Calculated properties

| formula | symmetry | system | theory | volume [A^3/atom] |
|---|---|---|---|---|
| AsSI | #62 | (001) plane strained biaxially by -1% | r2SCAN+D3(BJ) | 27.1 |